Relaxed structures from a DFT study of an adatom of Y on free-standing monolayer 1T-PtSe2

They can include metastable forms and reference structures, such as a clean host or a free molecule. Learned potentials proposed many of the starting structures, and made any amorphous part.

A slab (Pt25Se50Y, charge +1, net moment 2 μB), relaxed in HSE06:
76
Lattice="18.4601 0 0 -9.23 15.9869 0 0 0 19" pbc="T T F"
Se 5.555 1.051 7.439
Se 9.212 1.051 7.438
Se 2.017 1.153 7.384
Se 12.753 1.153 7.382
Se 3.689 4.272 7.425
Se 7.384 4.275 7.386
Se 11.08 4.272 7.425
Se 5.539 7.475 7.418
Se 9.23 7.475 7.417
Se -0.025 4.234 7.494
Se 14.795 4.234 7.493
Se -1.845 7.457 7.478
Se 1.833 7.468 7.461
Se 12.937 7.468 7.461
Se -3.69 10.659 7.5
Se -0.001 10.659 7.499
Se 3.689 10.689 7.542
Se 11.081 10.69 7.543
Se -5.573 13.836 7.54
Se -1.846 13.846 7.492
Se 1.881 13.837 7.536
Se 16.617 0.983 7.604
Se 7.385 10.792 7.605
Se 5.632 13.817 7.795
Se 9.14 13.817 7.796
Pt 5.554 3.209 8.71
Pt 9.214 3.209 8.708
Pt 3.7 6.402 8.734
Pt 7.384 6.401 8.714
Pt 11.07 6.402 8.734
Pt 0.112 0 8.833
Pt 3.717 0.015 8.783
Pt 11.051 0.015 8.779
Pt 14.659 0.001 8.829
Pt 1.903 3.223 8.753
Pt 12.866 3.222 8.752
Pt 16.615 3.18 8.844
Pt 0.001 6.387 8.775
Pt 14.769 6.387 8.775
Pt -5.528 9.582 8.801
Pt -1.845 9.584 8.793
Pt 1.837 9.583 8.799
Pt 5.529 9.586 8.803
Pt 9.24 9.586 8.803
Pt -3.689 12.783 8.808
Pt -0.002 12.783 8.806
Pt -1.846 15.984 8.775
Pt 3.681 12.763 8.918
Pt 11.089 12.762 8.922
Pt 7.385 12.708 9.233
Se 7.385 2.16 10.029
Se 5.552 5.332 10.019
Se 9.217 5.332 10.019
Se 3.743 2.165 10.059
Se 11.025 2.164 10.057
Se -1.845 5.337 10.095
Se 1.87 5.342 10.066
Se 12.9 5.34 10.066
Se -3.687 8.501 10.088
Se -0.003 8.502 10.087
Se 3.692 8.492 10.072
Se 7.385 8.489 10.067
Se 11.077 8.491 10.073
Se -5.489 11.687 10.144
Se -1.845 11.715 10.1
Se 1.799 11.689 10.141
Se -3.685 14.928 10.099
Se -0.006 14.928 10.097
Se 0.08 2.188 10.157
Se 14.69 2.189 10.157
Se -7.334 14.945 10.161
Se 3.644 14.947 10.156
Se 5.441 11.584 10.271
Se 9.328 11.582 10.272
Y 16.616 0.173 10.779
Se 7.387 13.717 11.618

A slab (Pt25Se50Y, charge +1), relaxed in HSE06:
76
Lattice="18.4601 0 0 -9.23 15.9869 0 0 0 19" pbc="T T F"
Se 3.713 4.281 7.587
Se 7.411 4.301 7.578
Se 0.234 4.399 7.59
Se 5.591 7.529 7.615
Se 5.511 1.034 7.655
Se 9.252 1.026 7.725
Se 1.843 7.509 7.663
Se 9.299 7.49 7.71
Se -0.019 10.643 7.748
Se 3.707 10.692 7.718
Se -1.867 13.817 7.73
Se 1.757 1.011 7.835
Se 11.187 4.237 7.806
Se -1.876 7.409 7.831
Se 12.977 7.413 7.843
Se -3.702 10.629 7.778
Se 11.09 10.685 7.794
Se 7.41 10.771 7.806
Se -5.572 13.831 7.776
Se 1.84 13.851 7.816
Se 9.199 13.949 7.966
Se 5.548 13.961 7.979
Se 12.949 1.006 8.054
Se 14.82 4.109 8.169
Se 16.502 1.09 8.258
Pt 5.564 3.217 8.89
Pt 3.738 6.43 8.893
Pt 7.407 6.413 8.932
Pt 9.197 3.199 8.964
Pt 1.974 3.257 8.967
Pt 0.058 6.422 9.045
Pt 1.856 9.598 9.015
Pt 5.555 9.606 9.008
Pt -5.532 15.984 9.044
Pt -1.874 15.975 8.992
Pt 11.088 6.386 9.088
Pt -1.849 9.573 9.078
Pt 9.242 9.598 9.059
Pt 12.927 9.578 9.098
Pt -7.38 12.79 9.141
Pt -3.703 12.772 9.06
Pt -0.033 12.764 9.063
Pt 3.658 12.764 9.128
Pt -3.677 6.368 9.222
Pt 7.378 12.785 9.215
Pt 1.769 15.949 9.17
Pt 12.818 3.154 9.338
Pt 0.023 0.02 9.36
Pt -1.705 3.266 9.365
Pt 5.403 15.923 9.517
Se 7.351 2.152 10.239
Se 5.565 5.338 10.192
Se 1.964 5.374 10.246
Se 3.804 2.159 10.292
Se 9.179 5.315 10.288
Se 3.724 8.506 10.257
Se 7.383 8.498 10.308
Se -3.689 14.93 10.322
Se 10.839 2.121 10.445
Se -3.688 8.548 10.421
Se 0.036 8.549 10.364
Se 11.053 8.516 10.374
Se -5.528 11.71 10.393
Se -1.864 11.71 10.364
Se 1.806 11.687 10.375
Se 5.503 11.663 10.425
Se 9.245 11.678 10.448
Se -0.112 14.89 10.374
Se 0.339 2.281 10.543
Se -1.717 5.433 10.499
Se 12.866 5.353 10.515
Se -7.279 14.909 10.478
Se 3.491 14.77 10.579
Se 7.415 14.821 10.786
Se 13.848 1.772 11.139
Y 16.434 1.478 11.422

A slab (Pt25Se50Y, net moment 1 μB), relaxed in HSE06:
76
Lattice="18.4601 0 0 -9.23 15.9869 0 0 0 19" pbc="T T F"
Se 2.13 1.216 7.296
Se 12.739 1.165 7.413
Se 3.701 4.278 7.445
Se 7.399 4.276 7.43
Se 5.585 1.045 7.472
Se 9.225 1.055 7.486
Se -0.02 4.242 7.488
Se 14.77 4.246 7.505
Se 11.077 4.278 7.474
Se -1.858 7.461 7.487
Se 1.837 7.468 7.48
Se 5.549 7.47 7.452
Se 9.229 7.472 7.466
Se 12.921 7.475 7.496
Se -3.703 10.662 7.519
Se -0.004 10.662 7.518
Se -1.842 13.854 7.525
Se 16.587 0.986 7.599
Se 3.69 10.685 7.583
Se 11.066 10.694 7.587
Se -5.581 13.839 7.566
Se 1.886 13.841 7.58
Se 7.376 10.782 7.655
Se 5.631 13.801 7.84
Se 9.1 13.811 7.863
Pt 1.908 3.233 8.747
Pt 5.558 3.206 8.734
Pt 0.091 0.028 8.829
Pt 3.728 0.019 8.793
Pt 11.059 0.013 8.829
Pt 14.643 0.004 8.838
Pt 9.22 3.208 8.76
Pt 12.871 3.224 8.791
Pt 16.609 3.186 8.83
Pt -0.005 6.388 8.779
Pt 3.697 6.398 8.758
Pt 7.385 6.398 8.76
Pt 11.069 6.405 8.783
Pt 14.764 6.393 8.795
Pt -5.535 9.591 8.833
Pt -1.852 9.587 8.807
Pt 1.831 9.579 8.824
Pt 5.519 9.574 8.849
Pt -3.693 12.789 8.829
Pt -0.003 12.782 8.837
Pt -1.833 15.985 8.817
Pt 9.235 9.586 8.853
Pt 3.68 12.757 8.964
Pt 11.078 12.779 8.956
Pt 7.375 12.683 9.29
Se 3.731 2.164 10.05
Se 0.069 2.204 10.129
Se 7.382 2.157 10.068
Se 11.036 2.161 10.106
Se -1.845 5.336 10.094
Se 5.541 5.329 10.051
Se 9.218 5.332 10.071
Se 12.909 5.344 10.103
Se 1.855 5.357 10.087
Se -3.686 8.508 10.109
Se -0.014 8.501 10.101
Se 3.674 8.487 10.109
Se 7.377 8.485 10.116
Se 11.079 8.498 10.118
Se -1.849 11.713 10.12
Se -3.675 14.919 10.136
Se 0.007 14.913 10.148
Se -7.332 14.99 10.147
Se 14.714 2.18 10.164
Se -5.489 11.701 10.169
Se 1.788 11.68 10.175
Se 3.654 14.94 10.203
Se 5.419 11.563 10.327
Se 9.332 11.585 10.32
Y 16.67 0.06 10.707
Se 7.403 13.661 11.704

A slab (Pt25Se50Y, net moment 1 μB), relaxed in HSE06:
76
Lattice="18.4601 0 0 -9.23 15.9869 0 0 0 19" pbc="T T F"
Se 12.645 1.224 7.634
Se 7.28 4.3 7.742
Se 10.991 4.301 7.664
Se 9.14 7.49 7.718
Se 12.918 7.484 7.74
Se 9.173 1.047 7.761
Se 14.674 4.32 7.773
Se -3.65 10.649 7.848
Se 5.502 1.056 7.875
Se -1.793 7.427 7.896
Se 5.452 7.503 7.893
Se 0.043 10.645 7.903
Se 11.079 10.683 7.857
Se -1.817 13.837 7.867
Se 1.914 13.843 7.927
Se 3.558 4.228 7.996
Se 1.82 7.437 7.976
Se 3.709 10.71 7.991
Se 7.342 10.773 7.98
Se -5.516 13.843 7.969
Se 1.808 1.011 8.199
Se -0.025 4.138 8.208
Se 9.273 13.882 8.206
Se 5.667 13.96 8.287
Se 16.756 0.968 8.464
Pt 9.162 3.225 8.999
Pt 12.765 3.299 9.014
Pt 11.019 6.423 8.991
Pt 11.027 0.04 9.118
Pt 7.341 6.41 9.09
Pt 14.729 6.414 9.108
Pt -5.519 9.572 9.113
Pt 9.233 9.571 9.126
Pt -1.84 15.983 9.14
Pt 5.526 3.199 9.159
Pt -1.822 9.577 9.176
Pt -3.635 12.756 9.195
Pt 0.031 12.788 9.189
Pt -0.01 6.381 9.307
Pt 3.668 6.392 9.258
Pt 1.855 9.596 9.251
Pt 5.532 9.609 9.26
Pt -7.294 12.716 9.317
Pt 3.713 12.821 9.337
Pt -5.454 15.943 9.318
Pt 14.666 0.089 9.443
Pt 16.514 3.254 9.426
Pt 1.881 3.152 9.481
Pt 7.473 12.734 9.508
Pt -9.001 15.838 9.724
Se 10.973 2.205 10.331
Se 9.208 5.342 10.313
Se 7.406 2.155 10.388
Se 12.82 5.414 10.361
Se -3.701 8.515 10.433
Se 11.077 8.486 10.369
Se 5.568 5.325 10.476
Se -0.008 8.545 10.536
Se 7.416 8.492 10.459
Se -5.428 11.621 10.515
Se -1.805 11.699 10.483
Se 1.829 11.728 10.546
Se -3.585 14.868 10.533
Se -0.008 14.935 10.467
Se 3.844 2.107 10.617
Se 14.428 2.355 10.563
Se -1.958 5.419 10.555
Se 3.702 8.52 10.553
Se 9.364 11.535 10.608
Se 3.551 15.009 10.56
Se 1.858 5.361 10.654
Se 5.529 11.681 10.669
Se -7.083 14.739 10.759
Se 0.606 1.861 11.249
Se 8.119 14.351 11.314
Y 16.515 0.911 11.366

A slab (Pt25Se50Y, charge -1), relaxed in HSE06:
76
Lattice="18.4601 0 0 -9.23 15.9869 0 0 0 19" pbc="T T F"
Se 2.147 1.224 7.275
Se 12.623 1.222 7.272
Se 3.705 4.284 7.441
Se 7.384 4.281 7.418
Se 11.065 4.284 7.438
Se -1.845 7.464 7.447
Se 5.549 7.47 7.449
Se 9.22 7.469 7.447
Se 5.576 1.05 7.466
Se 9.192 1.05 7.464
Se 0.001 4.25 7.452
Se 14.769 4.25 7.451
Se 1.852 7.474 7.464
Se 12.918 7.474 7.462
Se -3.698 10.663 7.489
Se 0.007 10.662 7.489
Se -1.846 13.861 7.506
Se 16.613 0.981 7.563
Se 3.703 10.688 7.576
Se 11.067 10.688 7.576
Se -5.58 13.841 7.555
Se 1.889 13.84 7.553
Se 7.384 10.773 7.654
Se 5.664 13.799 7.857
Se 9.106 13.797 7.856
Pt 1.906 3.233 8.732
Pt 5.554 3.207 8.731
Pt 9.215 3.207 8.729
Pt 12.864 3.232 8.729
Pt -3.691 6.391 8.749
Pt 0.001 6.391 8.75
Pt 0.101 0.024 8.804
Pt 3.728 0.016 8.787
Pt 7.384 0 8.806
Pt 11.041 0.016 8.783
Pt 14.666 0.026 8.806
Pt 16.615 3.191 8.774
Pt 3.699 6.401 8.756
Pt 7.385 6.397 8.752
Pt 11.071 6.401 8.753
Pt -5.528 9.586 8.807
Pt -1.845 9.587 8.774
Pt 1.838 9.586 8.807
Pt 5.524 9.577 8.848
Pt 9.245 9.577 8.847
Pt -3.69 12.786 8.81
Pt 0 12.785 8.809
Pt 3.687 12.773 8.947
Pt 11.083 12.773 8.948
Pt 7.385 12.666 9.29
Se 3.724 2.161 10.045
Se 11.045 2.16 10.042
Se -1.846 5.337 10.048
Se 5.542 5.33 10.05
Se 9.228 5.33 10.048
Se 0.055 2.197 10.088
Se 7.385 2.156 10.053
Se 14.714 2.2 10.09
Se 1.848 5.356 10.073
Se 12.921 5.355 10.07
Se -3.676 8.503 10.074
Se -0.014 8.504 10.074
Se 3.673 8.495 10.104
Se 7.385 8.482 10.113
Se 11.096 8.494 10.102
Se -1.845 11.708 10.093
Se -3.688 14.904 10.136
Se -0.003 14.904 10.134
Se -7.334 14.983 10.139
Se 3.641 14.984 10.137
Se -5.477 11.69 10.152
Se 1.787 11.691 10.151
Se 5.418 11.571 10.32
Se 9.352 11.57 10.32
Y 7.385 15.976 10.621
Se 7.392 13.632 11.728

A slab (Pt25Se50Y, charge +2, net moment 1 μB), relaxed in rev-vdW-DF2:
76
Lattice="18.5935 0 0 -9.2967 16.1024 0 0 0 19" pbc="T T F"
Se 7.452 4.305 7.449
Se 5.549 1.042 7.535
Se 3.703 4.286 7.492
Se 1.841 7.533 7.523
Se 9.344 7.532 7.517
Se 5.6 7.552 7.463
Se 9.327 1.036 7.577
Se 0.069 4.335 7.59
Se 11.258 4.26 7.617
Se 13.064 7.489 7.631
Se -3.72 10.728 7.613
Se -0.017 10.733 7.592
Se 3.72 10.773 7.557
Se 7.451 10.828 7.605
Se 11.17 10.776 7.604
Se -1.871 13.932 7.592
Se -5.603 13.952 7.634
Se 1.762 1.02 7.719
Se -1.88 7.482 7.65
Se 1.86 13.96 7.657
Se 5.582 14.068 7.797
Se 9.279 14.063 7.79
Se 13.074 1.012 7.857
Se 14.936 4.187 7.893
Se 16.653 1.095 8.048
Pt 5.595 3.233 8.799
Pt 9.282 3.224 8.839
Pt 3.747 6.462 8.795
Pt 7.452 6.451 8.796
Pt 3.721 0.001 8.945
Pt 1.935 3.264 8.899
Pt 11.164 6.439 8.906
Pt 0.029 6.453 8.929
Pt -5.577 9.659 8.933
Pt -1.862 9.654 8.938
Pt 1.863 9.662 8.881
Pt 5.589 9.666 8.853
Pt 9.303 9.663 8.882
Pt -3.725 12.876 8.936
Pt -0.02 12.868 8.936
Pt -1.875 16.098 8.883
Pt -3.714 6.436 9.034
Pt -7.435 12.885 8.995
Pt 3.696 12.863 8.987
Pt 7.432 12.86 9.027
Pt 1.815 16.08 9.023
Pt 12.961 3.204 9.121
Pt 0.01 0.014 9.242
Pt -1.786 3.278 9.227
Pt 5.493 16.057 9.347
Se 5.605 5.383 10.113
Se 3.796 2.186 10.217
Se 7.419 2.179 10.15
Se 1.951 5.417 10.198
Se 9.26 5.369 10.164
Se 0.028 8.596 10.242
Se 3.751 8.571 10.152
Se 7.438 8.561 10.171
Se 11.129 8.578 10.219
Se -3.71 15.043 10.237
Se 10.997 2.16 10.314
Se 12.965 5.406 10.345
Se -3.728 8.612 10.284
Se 5.557 11.741 10.286
Se -5.575 11.793 10.272
Se -1.87 11.799 10.259
Se 1.835 11.766 10.256
Se 9.305 11.752 10.3
Se -0.074 15.015 10.268
Se -1.798 5.465 10.395
Se -7.344 15.005 10.393
Se 0.234 2.299 10.489
Se 3.561 14.907 10.457
Se 7.466 14.878 10.639
Se 14.19 1.93 10.922
Y 16.635 1.281 11.551

A slab (Pt25Se50Y, charge +1), relaxed in rev-vdW-DF2:
76
Lattice="18.5935 0 0 -9.2967 16.1024 0 0 0 19" pbc="T T F"
Se 12.816 1.187 7.613
Se 7.36 4.303 7.618
Se 11.138 4.295 7.588
Se 9.255 7.517 7.58
Se 9.264 1.044 7.665
Se 5.545 1.066 7.721
Se 13.064 7.503 7.659
Se 5.526 7.559 7.714
Se -3.668 10.732 7.736
Se 11.186 10.77 7.731
Se 3.624 4.263 7.802
Se -1.816 7.494 7.786
Se 1.834 7.51 7.799
Se 0.036 10.738 7.785
Se 3.741 10.806 7.85
Se 7.41 10.846 7.815
Se -5.565 13.948 7.823
Se -1.83 13.942 7.752
Se 1.927 13.953 7.837
Se 14.975 4.239 7.853
Se 1.762 1.023 7.992
Se -0.066 4.217 7.981
Se 9.344 14.006 8.072
Se 5.693 14.088 8.186
Se 16.772 0.968 8.29
Pt 9.25 3.239 8.919
Pt 11.131 6.45 8.912
Pt 7.433 0.003 9.04
Pt 5.563 3.226 9.034
Pt 12.91 3.297 8.996
Pt 7.416 6.449 8.959
Pt -5.547 9.639 9.02
Pt 9.318 9.629 8.992
Pt 11.117 0.031 9.079
Pt -3.713 6.444 9.077
Pt 3.715 6.446 9.085
Pt -1.832 9.658 9.091
Pt 1.877 9.67 9.127
Pt 5.587 9.675 9.118
Pt -3.674 12.863 9.091
Pt 0.026 12.887 9.107
Pt 1.874 3.216 9.236
Pt 0.004 6.442 9.173
Pt -7.359 12.829 9.203
Pt -5.534 16.083 9.159
Pt 3.743 12.906 9.254
Pt 14.74 0.091 9.411
Pt 16.711 3.232 9.415
Pt 7.532 12.815 9.374
Pt -9.164 16.013 9.568
Se 9.282 5.382 10.241
Se 7.445 2.18 10.307
Se 11.062 2.222 10.301
Se 12.937 5.443 10.341
Se 7.481 8.548 10.339
Se 11.162 8.542 10.288
Se 5.609 5.378 10.357
Se -3.722 8.584 10.377
Se 0.015 8.602 10.446
Se 3.746 8.571 10.426
Se -5.486 11.722 10.427
Se -1.831 11.798 10.417
Se -3.657 15.011 10.426
Se -0.028 15.05 10.412
Se 3.796 2.145 10.473
Se 1.901 5.401 10.497
Se -1.894 5.471 10.542
Se 9.435 11.601 10.503
Se 1.847 11.8 10.472
Se 14.561 2.38 10.622
Se 5.589 11.746 10.573
Se -7.191 14.919 10.644
Se 3.566 15.084 10.562
Se 0.103 2.241 10.85
Se 8.222 14.391 11.215
Y 16.49 0.71 11.42

A slab (Pt25Se50Y, net moment 1 μB), relaxed in rev-vdW-DF2:
76
Lattice="18.5935 0 0 -9.2967 16.1024 0 0 0 19" pbc="T T F"
Se 2.09 1.198 7.283
Se 12.784 1.198 7.283
Se 5.61 1.056 7.432
Se 9.264 1.056 7.431
Se -0.005 4.286 7.422
Se 3.73 4.312 7.407
Se 7.437 4.305 7.389
Se 11.144 4.311 7.407
Se 14.879 4.286 7.422
Se -1.859 7.524 7.432
Se 1.86 7.531 7.437
Se 5.587 7.525 7.413
Se 9.287 7.525 7.413
Se 13.015 7.531 7.437
Se 16.734 1.007 7.492
Se -3.724 10.742 7.473
Se 0.005 10.742 7.473
Se 3.726 10.765 7.539
Se 11.148 10.765 7.539
Se -5.624 13.939 7.521
Se 1.905 13.939 7.52
Se -1.86 13.954 7.48
Se 7.437 10.859 7.607
Se 5.698 13.901 7.782
Se 9.177 13.901 7.781
Pt 5.591 3.227 8.725
Pt 9.283 3.227 8.724
Pt 1.909 3.251 8.726
Pt 12.966 3.251 8.726
Pt -3.719 6.439 8.75
Pt 0 6.439 8.75
Pt 3.726 6.448 8.744
Pt 7.437 6.441 8.74
Pt 11.149 6.448 8.744
Pt 0.102 0.025 8.761
Pt 3.729 0.016 8.779
Pt 11.145 0.016 8.779
Pt 14.772 0.025 8.761
Pt 16.734 3.215 8.763
Pt 5.569 9.648 8.831
Pt 9.306 9.648 8.83
Pt -5.571 9.656 8.806
Pt -1.859 9.66 8.783
Pt 1.852 9.656 8.806
Pt -3.722 12.881 8.809
Pt 0.003 12.881 8.809
Pt -1.86 16.098 8.799
Pt 3.721 12.863 8.931
Pt 11.154 12.862 8.932
Pt 7.437 12.779 9.259
Se 0.045 2.206 10.11
Se 3.746 2.176 10.069
Se 7.437 2.17 10.073
Se 11.129 2.176 10.069
Se 14.829 2.206 10.11
Se -1.86 5.368 10.071
Se 1.865 5.382 10.081
Se 5.583 5.366 10.061
Se 9.292 5.366 10.061
Se 13.009 5.382 10.081
Se 7.437 8.545 10.119
Se -3.709 8.565 10.1
Se -0.01 8.565 10.1
Se 3.708 8.552 10.114
Se 11.166 8.552 10.114
Se -1.859 11.802 10.119
Se -3.724 15.028 10.14
Se 0.004 15.028 10.139
Se -5.532 11.781 10.17
Se 1.813 11.781 10.17
Se -7.416 15.078 10.163
Se 3.697 15.078 10.162
Se 5.461 11.66 10.329
Se 9.413 11.659 10.329
Y 7.437 16.073 10.602
Se 7.438 13.715 11.717

A slab (Pt25Se50Y, charge -1), relaxed in rev-vdW-DF2:
76
Lattice="18.5935 0 0 -9.2967 16.1024 0 0 0 19" pbc="T T F"
Se 2.145 1.222 7.26
Se 12.73 1.221 7.262
Se 5.61 1.056 7.445
Se 9.265 1.056 7.445
Se -0.001 4.28 7.434
Se 3.732 4.314 7.416
Se 7.438 4.31 7.397
Se 11.143 4.314 7.416
Se 14.875 4.28 7.435
Se -1.859 7.518 7.433
Se 1.862 7.528 7.445
Se 5.587 7.523 7.422
Se 9.287 7.522 7.422
Se 13.013 7.528 7.445
Se 16.734 0.992 7.534
Se -3.724 10.74 7.474
Se 0.005 10.74 7.474
Se -5.619 13.943 7.535
Se 1.901 13.943 7.536
Se -1.859 13.961 7.49
Se 3.727 10.767 7.556
Se 11.148 10.767 7.555
Se 7.437 10.852 7.623
Se 5.698 13.901 7.821
Se 9.177 13.901 7.82
Pt 5.592 3.229 8.732
Pt 9.283 3.229 8.732
Pt 1.916 3.254 8.733
Pt 12.959 3.254 8.734
Pt 0.096 0.021 8.807
Pt 3.746 0.014 8.795
Pt 7.437 0.001 8.809
Pt 11.129 0.014 8.796
Pt 14.779 0.02 8.808
Pt 16.734 3.213 8.781
Pt 0 6.436 8.756
Pt 3.725 6.448 8.756
Pt 7.437 6.443 8.751
Pt 11.15 6.448 8.756
Pt 14.875 6.436 8.756
Pt 5.565 9.649 8.846
Pt 9.31 9.648 8.846
Pt -5.569 9.655 8.812
Pt -1.859 9.657 8.784
Pt 1.85 9.655 8.813
Pt -3.718 12.879 8.815
Pt -0.001 12.879 8.815
Pt 3.713 12.866 8.949
Pt 11.162 12.866 8.948
Pt 7.438 12.766 9.272
Se 0.058 2.21 10.115
Se 3.75 2.176 10.073
Se 7.437 2.17 10.078
Se 11.125 2.176 10.074
Se 14.817 2.21 10.116
Se -1.859 5.372 10.08
Se 1.863 5.389 10.096
Se 5.582 5.369 10.072
Se 9.293 5.369 10.072
Se 13.012 5.389 10.097
Se 7.438 8.546 10.131
Se -3.706 8.564 10.104
Se -0.013 8.564 10.104
Se 3.702 8.556 10.129
Se 11.173 8.556 10.128
Se -1.859 11.795 10.123
Se -5.521 11.778 10.179
Se 1.803 11.778 10.18
Se -3.72 15.015 10.162
Se 0.001 15.015 10.163
Se -7.397 15.09 10.169
Se 3.678 15.09 10.171
Se 5.459 11.663 10.344
Se 9.416 11.663 10.343
Y 7.438 16.089 10.62
Se 7.439 13.724 11.74
